| Compound | Space group | Case | Method | Remark | Result |
|---|---|---|---|---|---|
| RbVOCl₄ | C2 | - | PET-OMat-S (machine-learned potential) | doubtful: it relaxed to a cell whose proportions differ from the given one's by over 8% | Debye temperature from elastic constants 116.7 K |
| Cs2MgH4 | I4/mmm | +1.2% biaxial strain in the (100) plane | r2SCAN | - | E(ε) − E(0) 0.579 meV per atom; mean in-plane stress (negative in compression) 0.385 GPa |
| AgAlSO₅ | C2/c | - | r²SCAN-L | - | cell volume per atom 11.1 Å³ per atom |
| TiFeNiAl | F-43m | +4.5% (001) biaxial strain, out-of-plane dimension fixed | PBEsol | - | total magnetic moment per atom 0.18 μB/atom |
| AgCuIn₂Te₄ | I-4 | pressurized to 4 GPa | OFR2 | - | cell volume per atom 29.2 Å³ per atom |
| Ti3MoRh2 | P4/mmm | - | WC | - | D(E) averaged from about 0.2 eV below to about 0.2 eV above EF 0.693 states/eV per atom |
| cesium calcium iodide | Cmcm | - | SG4 | doubtful: it includes the strain energy of another functional's geometry | formation energy from the elements -1.68 eV/atom |
| Hf₃SSe₅ | P31m | - | SCAN | - | directionally averaged hole effective mass (harmonic mean) 0.288 mₑ |
| β-Al2TiO5 | Cmcm | +2.4% uniaxial strain along [010] | r2SCAN | - | longest O–neighbour distance in the first coordination sphere 2.147 Å; mean transverse normal strain -0.531 % |
| ordered Au₅Sn₀.₅Ge₀.₅ | P-1 | - | rMS-RPBEl | doubtful: it includes the strain energy of another functional's geometry | formation energy from the elements -0.01 eV/atom |
| Pt₃Au₂Cu | P-3m1 | -1.5% strain along [1-100], no Poisson relaxation | SevenNet-l3i5 (machine-learned potential) | - | lowest optical-branch frequency at the BZ center (negative for an imaginary mode) 22.18 cm^-1 |
| Ba₂SrZn₂ | P-3m1 | - | MACE-MPA-0 (machine-learned potential) | - | cell volume per atom 39.0 Å³ per atom |